First-principles data

ordered Sn₀.₅Si₀.₅O₂ (space group Cmmm), P = 2 GPa by PBE → longest distance from Sn to its first shell of neighbours 2.093 Å, change in volume -0.890 %
SnSi₁₁ (space group C222), -1.5% biaxial strain parallel to (001) by r²SCAN → longest distance from Sn to its first shell of neighbours 2.836 Å, strain normal to the (001) plane 0.770 %